| Compound | Space group | Case | Method | Remark | Ionization potential (IP) [eV] | lab value |
|---|---|---|---|---|---|---|
| SiGe | Pmma, orthorhombic | (001) face, 16.5 Å film, hydrogen-capped | DFT (LDA) | - | 4.68 | - |
| GeSiN₂O | P2₁, monoclinic | (100) face, 19.2 Å film | DFT (LDA) | - | 7.19 | - |
| MgO (magnesia) | - | slab model of the (110) surface, about 14 Å thick, with Zn for the outermost Mg | DFT-PBE | - | 5.66 | - |
| Mg₃H₂Cl₄ | - | slab model of the (100) surface, about 7 Å thick (on the ordered crystal's own axes), with F for the outermost Cl | PBE+D3(BJ) | - | 6.75 | - |
| YAlO₃ (yttrium monoaluminate) | R3̄c, rhombohedral | (112̄0) face, 10.5 Å film | HSEsol | - | 7.64 | - |
| Si2N2O | Cmc21 | (110) surface, 9.4 Å film | PBE+D2 | - | 6.67 | - |
| AgInSTe | R3m, rhombohedral | (112̄0) face, 4.0 Å film | DFT-PBEsol | - | 5.86 | - |
| Mo₂S₃Te | Cm, monoclinic | two-dimensional structure, 2 layers | rev-vdW-DF2 | doubtful | 5.89 | - |
| GeS₂ (germanium(IV) sulfide) | P4₂/nmc, tetragonal | two-dimensional structure, 1 layer | r2SCAN+rVV10 | - | 5.88 | - |
| SnSb₂Te₄ | R3̄m, rhombohedral | two-dimensional structure, 1 layer | DFT (LDA) | - | 5.09 | - |
| tetragonal SiS2 | I-42d | (110) surface, 11.7 Å film | DFT (LDA) | - | 6.89 | - |
| CoP₂ (cobalt diphosphide) | P2₁/c, monoclinic | (010) face, 11.1 Å film | PW91 | - | 5.17 | - |
| LuScSbBi | - | (11-20) film, about 9 Å thick, with As for the outermost Bi | HSEsol | - | 4.38 | - |
| SrBiS₂F | P4/nmm, tetragonal | two-dimensional structure, 2 layers | r2SCAN+D3(BJ) | - | 5.28 | - |
| In₂GaP₃ | Imm2, orthorhombic | (100) face, 4.0 Å film | PBE+D3(BJ) | - | 5.24 | - |
| m-hafnium dioxide | - | (010) face, 10.3 Å film | HSE06@PBE | - | 4.81 | - |
| MgZnO2 | - | (010) film, about 11 Å thick ({10-10} on the underlying hexagonal axes) | HSE06@PBE | - | 6.68 | - |
| Nb₂AsP | Imm2, orthorhombic | (010) face, 3.4 Å film | DFT-PBEsol | - | 4.92 | - |
| GaTe (gallium(II) telluride) | - | two-dimensional structure | DFT-r2SCAN | - | 5.26 | - |
| Nb2O5 | Pmmn | (010) surface, 12.9 Å film | DFT (LDA) | - | 6.02 | Nb2O5 (phase not stated): ionisation energy = 7.79 eV |
| B1 caesium chloride | - | (110) face, 7.3 Å film | DFT (LDA) | - | 5.58 | CsCl (Pm-3m): ionisation energy = 7.71 eV (photoelectric threshold) |
| hexagonal lutetium(III) oxide | - | (0001) face, 11.5 Å film | DFT-r2SCAN | - | 6.96 | - |
| Zn₅S₂Se₂Te | Imm2, orthorhombic | (100) face, 8.0 Å film | optB88-vdW | - | 5.40 | - |
| CdZnCl₄ | C2/m, monoclinic | two-dimensional structure, 2 layers | PBEsol+D3(BJ) | - | 7.66 | - |
| GeTiO₄ | P4̄2₁m, tetragonal | (100) face, 9.1 Å film | rSCAN | - | 8.32 | - |
| PbSe (lead(II) selenide) | - | slab model of the (001) surface, about 9 Å thick, with Ge for the outermost Pb | DFT-PBEsol | - | 5.30 | - |
| GeSi₂C₂Sn | P3m1, trigonal | (112̄0) face, 5.3 Å film | r2SCAN+D3(BJ)-ATM | - | 4.68 | - |
| Bi₂O₂Se (bismuth oxyselenide) | I4/mmm, tetragonal | (101) face, 7.4 Å film | HSE06@PBE | - | 5.30 | Bi2O2Se (I4/mmm): ionisation energy = 5.1 eV (n-type, valence band level) |
| paraguanajuatite (bismuth triselenide) | - | two-dimensional structure, 1 layer | RPBE | - | 5.85 | - |
| Na₂CdSnS₄ | I4̄2m, tetragonal | (001) face, 13.1 Å film | PBE+D3(BJ) | - | 6.19 | - |
| ferroelectric LN | - | (112̄0) face, 7.8 Å film | WC | - | 7.13 | - |
| SnSSe | C2/m, monoclinic | two-dimensional structure, 1 layer | PBEsol+D3(BJ) | - | 6.14 | - |